crystal & symmetry & case & method & result \\
\hline
LiGa4GeO8 & F-43m & - & r²SCAN & bulk modulus 162 GPa \\
Cr5C4N & No. 38 & - & GGA-PBEsol & magnetic moment 0.0 μB per atom \\
Na2TlCl5 & No. 63 & - & HSEsol & formation energy -1.3 eV per atom \\
KReO4 & I41/a & - & r²SCAN+rVV10 & highest vibration at Γ, without the longitudinal shift 1000 cm⁻¹; strongest Raman line between 120 and 400 cm⁻¹ 346 cm⁻¹; scattering efficiency of the strongest Raman line between 120 and 400 cm⁻¹ 71.4 10⁻⁹ per cm and steradian; share of the strongest Raman line between 120 and 400 cm⁻¹ in the spectrum's area 13 %; scattering efficiency of all the Raman lines between 120 and 400 cm⁻¹, longitudinal ones aside 195.3 10⁻⁹ per cm and steradian \\
Cu5Co3GaAlO10 & No. 160 & - & r²SCAN+U & bulk modulus 191 GPa \\
BeSiSb2 & No. 122 & - & r²SCAN+rVV10 & magnetic moment 0.0 μB per atom \\
SrAg2O4 & No. 88 & - & r²SCANh & volume 14 Å³ per atom \\
ordered Cd0.5Zn0.5P2 & No. 7 & - & r²SCAN & density 3.89 g/cm³; energy above competing phases 18 meV/atom; cohesive energy 2.93 eV/atom \\
Cu2(NH3)4SO4 & I-4 & - & r²SCAN, with a whole hole & cross-section at the first peak of the O K edge with a whole hole 2.017 Mb; first peak of the O K edge with a whole hole 535.5 eV; first inflection of the O K edge with a whole hole 535.0 eV; tallest peak of the O K edge with a whole hole 536.5 eV \\
AlBO3 & No. 12 & - & HSE & calculated least direct gap 8.46 eV \\
(NO)(SO3F) & No. 1 & - & rev-vdW-DF2 & formation energy -1.0 eV per atom \\
TlGeTe2 & P21/c & temperature: 300 & r²SCAN+rVV10 & lattice thermal conductivity in its best direction at 300 K by the Boltzmann equation in r2SCAN 0.35 W/(m K); mean lattice thermal conductivity with one isotope of each element at 300 K by the Boltzmann equation in r2SCAN 0.28 W/(m K); share of the heat-carrying phonons' scattering that is by four-phonon collisions at 300 K by the Boltzmann equation in r2SCAN 18.4 %; free path beyond which half of the heat is carried at 300 K by the Boltzmann equation in r2SCAN 13.0 nm; lattice thermal conductivity along a at 300 K by the Boltzmann equation in r2SCAN 0.25 W/(m K); lattice thermal conductivity along b at 300 K by the Boltzmann equation in r2SCAN 0.22 W/(m K) \\
Hg3SnF6 & C2/m & - & B3LYP & calculated band gap 3.5 eV \\
Ni11O12 & No. 151 & - & r²SCAN+U & largest atomic moment 1.67 μB; magnetisation 0.22 T; lead of parallel spins over the best other order -45 meV per magnetic atom \\
LiAuGe2Cl6 & No. 1 & - & r²SCAN & electronic permittivity by r2SCAN 3.19 \\
CsW2(NO2)F14 & No. 2 & - & r²SCAN+rVV10 & bulk modulus 20 GPa \\